DFT results

We ran r²SCAN ΔSCF on a Hf atom (bonded to 4 O at 2.02 to 2.30 Å, 1 C at 2.06 Å and 1 N at 2.19 Å; bonded to the added C; 2.3 Å into the monoclinic HfO2(010) from the electrode's outer plane) at C on O's site (2.2 Å into the monoclinic HfO2(010) from the electrode's outer plane) in a stack of (010)-oriented monoclinic HfO2 between two (001)-oriented TiN electrodes (remark: atoms' shifts narrowly missed their lab check; one small model of the interface; the stack has a lower, rebuilt form; includes a wider rearrangement of the stack; the oxide's binding energies are probably too high) and found that its difference of the Hf 4f binding energy from that of gaseous HfF4 (the solid's counted from the Fermi level, and the gas's from the vacuum level) is -9.48 eV.